Calculated properties

BLYP predicts that Rb2PdCuF6 (Fm-3m) (on the lattice of Rb2PdAgF6) has a density of states within about 0.2 eV of the Fermi level of 0.408 states/eV per atom and a largest spin moment on one atom of 0.000 μB.
r²SCAN predicts that Mo2O3 (R-3c) (+1.5% uniaxial strain parallel to [11-20]) has a density of states within about 0.2 eV of the Fermi level of 0.142 states/eV per atom.
PBEsol+SOC predicts that RhPt3 (Pmmm) has a density of states within about 0.2 eV of the Fermi level of 1.738 states/eV per atom and a mean Fermi velocity of 2.789 10⁵ m/s.
SCAN predicts that CdPt2Sr2 (Immm) has a density of states within about 0.2 eV of the Fermi level of 0.417 states/eV per atom.
GGA-PBEsol gives TiCoGe (P-62m) (-3.6% uniaxial strain along [11-20]) a density of states within about 0.2 eV of the Fermi level of 0.743 states/eV per atom, a largest spin moment on one atom of 0.000 μB, an energy relative to the unstrained cell of 12.18 meV/atom and a uniaxial stress, positive in tension of -8.440 GPa.
LAK gives GaV2C (R-3m) a density of states within about 0.2 eV of the Fermi level of 0.658 states/eV per atom, a mean Fermi velocity of 3.105 10⁵ m/s and an energy relative to the R3m structure of 68.65 meV/atom.
GGA-PBEsol predicts that TlNaTe2 (R-3m) has a density of states within about 0.2 eV of the Fermi level of 0.481 states/eV per atom and a mean Fermi velocity of 3.793 10⁵ m/s.
GGA-PBEsol gives AlBa3O (Pm-3m) (fixed Ba3InO cell) a density of states within about 0.2 eV of the Fermi level of 0.960 states/eV per atom.
r²SCAN predicts that CuTaHf (I4mm) has a density of states within about 0.2 eV of the Fermi level of 0.960 states/eV per atom, a mean Fermi velocity of 3.430 10⁵ m/s, a Drude plasma energy (mean over directions) of 4.669 eV, a Drude plasma energy (in the basal plane) of 4.819 eV, a Drude plasma energy (along c) of 4.352 eV and a resistivity times mean free path, ρλ (mean over directions) of 9.188 10⁻¹⁶ Ω m².
LDA gives TiHf3CN3 (I4mm) a density of states within about 0.2 eV of the Fermi level of 0.298 states/eV per atom.
MS2 gives SnCdNaK (F-43m) a density of states within about 0.2 eV of the Fermi level of 0.124 states/eV per atom.
optB86b-vdW gives Ta2TiCN2 (P3m1) (fixed TiW2CN2 cell) a density of states within about 0.2 eV of the Fermi level of 0.512 states/eV per atom, a spin polarisation near the Fermi level of 7.39 % and a largest spin moment on one atom of 0.388 μB.
LDA+SOC predicts that AuPt2Mo (P4/mmm) (fixed MoPt2Cu cell) has a density of states within about 0.2 eV of the Fermi level of 0.522 states/eV per atom.
r2SCAN-L gives TiS (P-6m2) (sheared by +1.5% between the [1-100] and [0001] axes) a density of states within about 0.2 eV of the Fermi level of 0.180 states/eV per atom, a mean Fermi velocity of 2.224 10⁵ m/s, an energy relative to the unstrained cell of 1.444 meV/atom and a shear stress of 2.070 GPa.
HSE gives GaAl2CuLa (I4mm) (+3% biaxial strain in (001), no Poisson relaxation) a density of states within about 0.2 eV of the Fermi level of 0.251 states/eV per atom, an energy relative to the unstrained cell of 20.34 meV/atom and a mean in-plane stress, positive in tension of 5.113 GPa.
GGA-PBEsol predicts that CaAg4As2 (R-3m) (fixed Ag4CaSb2 cell) has a density of states within about 0.2 eV of the Fermi level of 0.109 states/eV per atom.
GGA-PBEsol gives Al3Nb2 (Fdd2) a density of states within about 0.2 eV of the Fermi level of 0.588 states/eV per atom.
HSE03+SOC gives AlGa2ZnBa (I-4m2) (+1% uniaxial strain parallel to [001]) a density of states within about 0.2 eV of the Fermi level of 0.284 states/eV per atom, an energy relative to the unstrained cell of 0.529 meV/atom and a uniaxial stress, positive in tension of 0.708 GPa.
HISS gives Co2TaMg (P4/mmm) ((001) plane strained biaxially by -0.8%) a density of states within about 0.2 eV of the Fermi level of 0.359 states/eV per atom, a spin polarisation near the Fermi level of -12.84 % and a largest spin moment on one atom of 1.708 μB.
revTPSS gives SrLaAu2Sb2 (P-3m1) a density of states within about 0.2 eV of the Fermi level of 0.372 states/eV per atom.
GGA-PBEsol predicts that trigonal BaSi2 (P-3m1) has a density of states within about 0.2 eV of the Fermi level of 0.377 states/eV per atom, a mean Fermi velocity of 5.742 10⁵ m/s, a Drude plasma energy (mean over directions) of 4.105 eV, a Drude plasma energy (in the basal plane) of 4.392 eV, a Drude plasma energy (along c) of 3.460 eV and a resistivity times mean free path, ρλ (mean over directions) of 20.31 10⁻¹⁶ Ω m².
HISS gives SnZr3O (Pm-3m) a density of states within about 0.2 eV of the Fermi level of 0.741 states/eV per atom.
r2SCAN+D3(BJ) gives AlAgTa (I4mm) (fixed TaPtAl cell) a density of states within about 0.2 eV of the Fermi level of 0.425 states/eV per atom, a mean Fermi velocity of 4.720 10⁵ m/s, a Drude plasma energy (mean over directions) of 4.306 eV, a Drude plasma energy (in the basal plane) of 4.885 eV, a Drude plasma energy (along c) of 2.810 eV and a resistivity times mean free path, ρλ (mean over directions) of 13.98 10⁻¹⁶ Ω m².
r2SCAN+SOC gives Zn2CuRu (P4/mmm) a density of states within about 0.2 eV of the Fermi level of 0.366 states/eV per atom and a mean Fermi velocity of 4.889 10⁵ m/s.